DFT results

* trigonal Sc2Ge2SeS4 (P3m1): DFT-LDA (remark: doubtful: the cell and its end members may not have kept one structure) ΔE_mix vs. P-3m1 Sc2Ge2Se5 and P-3m1 Sc2Ge2S5 13.50 meV per atom